| compound | system | method | remark | single-atom adsorption strength relative to the gas-phase atom (higher = more strongly bound) [eV] |
|---|---|---|---|---|
| a single Rh adatom on Ag(111) | unreacted with the surface | RPBE | the same calculation in r2SCAN+rVV10 missed its lab check | 2.25 |